CsYTe4 in P4/nbm by r2SCAN with spin–orbit coupling -> valence-band spin splitting 0.00 meV, valence-band spin-splitting coefficient α 0.00 eV Å, spin-splitting energy ΔE (CB) 0.00 meV, spin-splitting parameter α of the conduction band 0.00 eV Å
V8Os in #139 by r2SCAN -> DOS at the Fermi level 1.23 per eV per atom
La4Rh2Au in #122 by r2SCAN -> bare conduction-electron plasma energy Ep 1.87 eV, lowest principal unscreened plasma frequency 1.78 eV, energy of the lowest-lying plasmon 11.00 eV, plasmonic figure of merit −ε′/ε″ at 633 nm 0.07, fraction of incident sunlight absorbed by an opaque specimen 42 %, luminous transmittance T_lum for a 10 nm thin film 27 %
YZr2Zn in #71 by r2SCAN -> bare plasma frequency ωpl 3.52 eV, vF,rms 3.84 ×10⁵ m/s, ρλ 16.1 ×10⁻¹⁶ Ω m², ħω_p,min 2.75 eV, largest principal plasma frequency 4.16 eV, resistivity × MFP along the best axis 12.0 ×10⁻¹⁶ Ω m²
La10Sn3Ge3 in #189 by r2SCAN -> average volume of lanthanum atoms by Bader partitioning 28.2 Å^3, average volume of tin atoms by Bader partitioning 42.2 Å^3, average volume of germanium atoms by Bader partitioning 36.7 Å^3
NiRhSn2 in #26 by r2SCAN -> Ni 3d partial density of states at the Fermi level per eV per Ni atom 0.37, Rh 4d partial density of states at the Fermi level per eV per Rh atom 0.39, Sn 5s partial density of states at the Fermi level per eV per Sn atom 0.049, Sn 5p partial density of states at the Fermi level per eV per Sn atom 0.27
RbK5O2Cl2 in Amm2 by r2SCAN+rVV10 shifted to the HSE06 gap -> n (E ∥ a, λ = 589 nm) 1.66, refractive index for 589 nm light polarised parallel to the b-axis 1.69, refractive index at 589 nm for light polarized along c 1.67
TbCoSn2 in P-1 by r2SCAN -> C24 -2.0 GPa, C25 0.9 GPa, C26 2.8 GPa, C34 -10.8 GPa, C35 0.0 GPa, C36 1.4 GPa
RbYMnSe3 in #63 by r2SCAN+rVV10 shifted to the HSE06 gap -> n (E ∥ a, λ = 589 nm) 2.46, refractive index for 589 nm light polarised parallel to the b-axis 2.25, refractive index at 589 nm for light polarized along c 2.51
TlBi2GaO6 in #146 by r2SCAN -> average volume of thallium atoms by Bader partitioning 15.7 Å^3, average volume of bismuth atoms by Bader partitioning 18.7 Å^3, average volume of gallium atoms by Bader partitioning 7.6 Å^3, average volume of oxygen atoms by Bader partitioning 13.0 Å^3
SrCa3Cu2O6 in Cm by r2SCAN+U -> energy above hull (E_hull) 12 meV atom⁻¹, crystal density 4.60 g/cm^3
Ca2Ni3PdGe4 in #115 by r2SCAN -> germanium 4p occupation number per atom 3.2, germanium 4p band centre (filled states only, Fermi level at zero) -3.28 eV
TaNb3Ga2 in #65 by r2SCAN -> C11 204 GPa, C12 144 GPa, C13 184 GPa, C22 266 GPa, C23 119 GPa, C33 206 GPa
Rb3CuMn2Cl9 in #12 by r2SCAN+U -> rubidium 4p occupation number per atom 6.0, band center ε_4p − E_VBM of occupied Rb states -9.32 eV, copper 3d occupation number per atom 9.4, band center ε_3d − E_VBM of occupied Cu states -1.93 eV, manganese 3d occupation number per atom 5.2, band center ε_3d − E_VBM of occupied Mn states -3.11 eV
LaAgSb2 in #129 by r2SCAN+rVV10 -> lightness (L*) 72, redness (a*) 0.00, yellowness (b*) -5, CIELAB chroma C* 5
Nb4SiC2S in #187 by r2SCAN -> lightness (L*) 79, redness (a*) 3, yellowness (b*) 5, CIELAB chroma C* 6
YbCoB5O10 in #14 by r2SCAN+U -> ytterbium 5d occupation number per atom 1.1, band center ε_5d − E_VBM of occupied Yb states -3.63 eV, ytterbium 4f occupation number per atom 13.1, band center ε_4f − E_VBM of occupied Yb states -1.72 eV, cobalt 3d occupation number per atom 7.2, band center ε_3d − E_VBM of occupied Co states -2.22 eV
HfAu6Zn in #12 by r2SCAN -> average volume of hafnium atoms by Bader partitioning 12.6 Å^3, average volume of gold atoms by Bader partitioning 19.0 Å^3, average volume of zinc atoms by Bader partitioning 11.9 Å^3
K3USb2Se6 in #12 by r2SCAN+rVV10 -> energy above hull (E_hull) 42 meV atom⁻¹, cohesion energy 3.62 eV/atom, crystal density 5.03 g/cm^3, formation energy with SOC -1.058 eV/atom
BiCoS2 in #166 by r2SCAN -> DOS(EF) (with SOC) 0.15 per eV per atom
Cs2Li2NpSe4 in C2/m by r2SCAN+rVV10 -> average volume of cesium atoms by Bader partitioning 37.6 Å^3, average volume of lithium atoms by Bader partitioning 3.7 Å^3, average volume of neptunium atoms by Bader partitioning 20.6 Å^3, average volume of selenium atoms by Bader partitioning 39.2 Å^3
Rb3TlPu2O9 in #164 by r2SCAN+U -> magnetic moment per atom 0.00 Bohr magnetons per atom
Ca5Pt2Bi in #140 by r2SCAN -> volume 28.2 Å³ per atom
PrZnSn in #194 by r2SCAN -> bare conduction-electron plasma energy Ep 2.12 eV, lowest principal unscreened plasma frequency 1.40 eV, energy of the lowest-lying plasmon 13.01 eV, fraction of incident sunlight absorbed by an opaque specimen 48 %, luminous transmittance T_lum for a 10 nm thin film 25 %, hyperbolic bandwidth 0.05 eV
La2PtCuGe4 in #38 by r2SCAN -> mean Bader charge on lanthanum atoms 1.56 e, mean Bader charge on platinum atoms -1.26 e, mean Bader charge on copper atoms -0.31 e, mean Bader charge on germanium atoms -0.39 e
C12H18Cl4N2OZn in #2 by r2SCAN+rVV10 shifted to the HSE06 gap -> RI at 589 nm (vibration direction 20° from a) 1.60, n at 589 nm along the indicatrix axis 15° from the crystallographic c axis 1.82, index of refraction at 589 nm along a principal axis tilted 26° from b 1.83
Co3NiPt12 in #123 by r2SCAN -> DOS(EF) (with SOC) 1.00 per eV per atom, atomisation energy per atom including spin-orbit effects 5.12 eV/atom
Ca3La3(BO3)5 in #186 by r2SCAN shifted to the HSE06 gap -> refractive index for 589 nm light polarised normal to the c axis 1.81, refractive index at 589 nm for light polarized along c 1.79
V3O5F in #31 by HSE06 -> maximum absolute site-projected moment within V spheres 1.44 Bohr magnetons
Ba6BiSe2At3 in #12 by r2SCAN+rVV10 -> mean Bader charge on barium atoms 1.27 e, mean Bader charge on bismuth atoms -1.88 e, mean Bader charge on selenium atoms -1.55 e, mean Bader charge on astatine atoms -0.89 e
Ba16Re6O37 in #12 by r2SCAN -> energy above hull (E_hull) 0.0 meV atom⁻¹, cohesion energy 5.74 eV/atom, crystal density 6.81 g/cm^3, formation energy with SOC -2.629 eV/atom
CoRhF6 in #5 by r2SCAN+U -> magnetic moment on the cobalt atom 2.72 Bohr magnetons, magnetic moment on the rhodium atom 0.54 Bohr magnetons